Within rSCAN, a 2D sheet of copper(I) chloride (CuCl) is found to have an electron affinity of 3.9 eV.